Simulation summary

DFT-r2SCAN gives Si3Ge (P-4m2) with Al on 12.5% of the Ge sites (1.5×10²¹ cm⁻³) (ordered alloy, periodic array of neutral dopants, at the undoped r2SCAN lattice, no spin-orbit coupling) (remark: not checked against measurements) a Fermi level below the valence band edge (undoped host with as many holes in rigid bands) of 0.430 eV and a density of states at the Fermi level (undoped host with as many holes in rigid bands) of 5.9e+21 per eV per cm³.
rev-vdW-DF2 predicts that IrCl₃(ads) on IrSi(011) (b < a < c setting) with outermost Si layer (remark: this method missed its lab check on binding energies; a bond is so stretched that an adsorbate may be little more than its pieces; some starts fell apart, so it may be short-lived) has a harmonic free energy of adsorption at 10 Pa (200 °C) of -3.32 eV, a harmonic free energy of adsorption at 10 Pa (300 °C) of -3.03 eV and a harmonic free energy of adsorption at 10 Pa (400 °C) of -2.75 eV.
DFT-r2SCAN predicts that layered hexagonal GaN co-doped with 12.5 cat% Zn and 12.5 cat% Ti, held flat (0 GPa, Ga₃₆Zn₆Ti₆N₄₈ quasirandom supercell, single configuration) (remark: not checked against measurements) has an energy relative to the wurtzite phase of 338.7 meV per formula unit.
DFT-r2SCAN gives an O atom (bonded to 1 Ga and 3 Zn; 2.97 Å from the defect) at an O vacancy holding one H (charge -1; as H on metal; the missing O was bonded to 2 Ga and 1 Zn; nearest metals Ga at 1.8 Å, Zn at 1.9 Å, Ga at 2.7 Å, Ga at 3.1 Å and Ga at 3.4 Å) in a-InGaZnO (In:Ga:Zn = 1:1:4) (remark: such values missed their lab check; a learned potential made the glass; it may ionize in a larger cell; metals trap two of the electrons, and in HSE06 such forms are almost never as stable as charge +1) a quadrupole coupling C_Q of ¹⁷O of -2.61 MHz and a field-gradient asymmetry η of 0.21.
r²SCAN + Landauer transport gives the bcc Mo(110) / 3 atomic planes of O-terminated monoclinic MoO2(010) / bcc Mo(110) junction (listed from the bottom up, matched at 12:3:12 surface cells, strained by up to 2.8%, each crystal's close-packed rows turned from the last one's by 12° then 12°) (remark: this method missed its lab check on sharp joins of pure metals; an idealized interface; a layer is distorted or partly rebuilt; a lower structure may exist) a specific resistance of 1.18 fΩ m², a mean electron reflection probability of 58.1 % and a Landauer conductance per area of 0.4910 ×10¹⁵ S/m².
DFT-r2SCAN gives interstitial N in 4H-SiC in P63mc (net spin 1 μB at charge 0 and 0 μB at charge -1, in a metastable form at charge -1) (remark: such barriers missed their lab check, and real ones can be far lower) a classical capture barrier from the configuration-coordinate curves (electron capture at charge 0) of 0.01 eV, a Marcus capture barrier (electron capture at charge 0) of 0.02 eV and a Marcus capture barrier (hole capture at charge -1) of 0.41 eV.
harmonic transition-state theory on r²SCAN+rVV10//rev-vdW-DF2 gives oxygen-assisted abstraction RhCl(CO)₂* + O* → RhCl(CO)* + CO₂* on Rh(111) precovered with 9.9 O per nm² (simulation cell of 1.01 nm² in the surface plane) (remark: the same calculation in rev-vdW-DF2 missed its lab check on clean surfaces' barriers; the layer rearranges into a higher form than its reference, and a lower one may exist; the search may have missed a lower arrangement of the layer; the barrier may be too low, as DFT didn't follow the whole path; DFT didn't follow the whole path; the slab's lower magnetic state isn't used; may be too fast, as any rise to the separated fragments isn't counted) a log10 of the forward rate constant in s⁻¹ (200 °C, per site at unit coverages) of 0.4, a log10 of the forward rate constant in s⁻¹ (300 °C, per site at unit coverages) of 2.7 and a log10 of the forward rate constant in s⁻¹ (400 °C, per site at unit coverages) of 4.2.
DFT-r2SCAN predicts that an O atom (bonded to 1 In and 2 Ga; 2.92 Å from the defect) at an O vacancy (charge 0; the missing O was bonded to 1 In, 2 Ga and 1 Zn; nearest metals Ga at 1.6 Å, In at 1.6 Å, Zn at 1.9 Å, Ga at 3.2 Å and Ga at 3.2 Å) in a-InGaZnO (In:Ga:Zn = 1:2:1) (remark: not checked against measurements; a learned potential made the glass; includes a lasting rearrangement of the glass; with the core hole its sign may differ) has an initial-state O 1s binding-energy shift (relative to its element's mean in the defect-free film) of -0.27 eV and an initial-state O 1s binding-energy shift (relative to the same atom without the defect) of -0.45 eV.